Q: What does DD-r2SCANH give for CaMgO2 [Pmmn]?
A: The excess of the least direct gap over the band gap by DD-r2SCANH is 0.00 eV.

Q: What does DD-r2SCANH give for Na3BeAlSi2O8 [P21212]?
A: The excess of the least direct gap over the band gap by DD-r2SCANH is 0.00 eV.

Q: What does DD-r2SCANH with spin-orbit coupling give for Pb4La2O7 [P-1]?
A: The excess of the least direct gap over the band gap by DD-r2SCANH is 0.02 eV.

Q: What does DD-r2SCANH with spin-orbit coupling give for Sr4Cu2O7 [P21/c]?
A: The excess of the least direct gap over the band gap by DD-r2SCANH is 0.14 eV.

Task: estimate the DD-r2SCANH with spin-orbit coupling result for BaGeTeO6 [P312].
Answer: excess of the least direct gap over the band gap by DD-r2SCANH 0.15 eV

Task: estimate the DD-r2SCANH with spin-orbit coupling result for Ga2TeS2 [I41md].
Answer: excess of the least direct gap over the band gap by DD-r2SCANH 0.04 eV

Q: What does DD-r2SCANH with spin-orbit coupling give for CuGa2AsTe2 [I-4m2]?
A: The excess of the least direct gap over the band gap by DD-r2SCANH is 0.00 eV.

Q: What does DD-r2SCANH give for KDyTe2 [R-3m] (remark: 4f levels left out)?
A: The excess of the least direct gap over the band gap by DD-r2SCANH is 1.05 eV.

Task: estimate the DD-r2SCANH result for Mg2(BO3)F [Pnma].
Answer: excess of the least direct gap over the band gap by DD-r2SCANH 0.03 eV

Q: What does DD-r2SCANH with spin-orbit coupling give for Cd2TeS [I-42d]?
A: The excess of the least direct gap over the band gap by DD-r2SCANH is 0.00 eV.

Task: estimate the DD-r2SCANH with spin-orbit coupling result for NbBO4 [I41/amd].
Answer: excess of the least direct gap over the band gap by DD-r2SCANH 0.02 eV

Q: What does DD-r2SCANH with spin-orbit coupling give for Pb2ZrTiO6 [P4mm]?
A: The excess of the least direct gap over the band gap by DD-r2SCANH is 0.47 eV.

Q: What does DD-r2SCANH with spin-orbit coupling give for ScNb3O9 [P21/m]?
A: The excess of the least direct gap over the band gap by DD-r2SCANH is 0.10 eV.

Task: estimate the DD-r2SCANH with spin-orbit coupling result for triclinic BiNbO4.
Answer: excess of the least direct gap over the band gap by DD-r2SCANH 0.01 eV

Q: What does DD-r2SCANH give for beta-Al2TiO5?
A: The excess of the least direct gap over the band gap by DD-r2SCANH is 0.25 eV.

Q: What does DD-r2SCANH with spin-orbit coupling give for Zr3SnO8 [P1]?
A: The excess of the least direct gap over the band gap by DD-r2SCANH is 0.02 eV.

Q: What does DD-r2SCANH with spin-orbit coupling give for MgHg3S4 [P-43m]?
A: The excess of the least direct gap over the band gap by DD-r2SCANH is 0.00 eV.

Q: What does DD-r2SCANH with spin-orbit coupling give for KSrNb2O6F [Ima2]?
A: The excess of the least direct gap over the band gap by DD-r2SCANH is 0.22 eV.

Task: estimate the DD-r2SCANH with spin-orbit coupling result for Mg2GeO4 [Pnma].
Answer: excess of the least direct gap over the band gap by DD-r2SCANH 0.00 eV

Q: What does DD-r2SCANH with spin-orbit coupling give for Zn2PN3 [Cmc21]?
A: The excess of the least direct gap over the band gap by DD-r2SCANH is 0.79 eV.

Q: What does DD-r2SCANH with spin-orbit coupling give for In3AlO6 [R-3]?
A: The excess of the least direct gap over the band gap by DD-r2SCANH is 0.15 eV.

Q: What does DD-r2SCANH with spin-orbit coupling give for AgCuGa2Te2Se2 [C2]?
A: The excess of the least direct gap over the band gap by DD-r2SCANH is 0.00 eV.

Task: estimate the DD-r2SCANH with spin-orbit coupling result for Bi2(SeO3)3 [P21/c].
Answer: excess of the least direct gap over the band gap by DD-r2SCANH 0.02 eV

Task: estimate the DD-r2SCANH with spin-orbit coupling result for SbSiTe3 [R-3].
Answer: excess of the least direct gap over the band gap by DD-r2SCANH 0.00 eV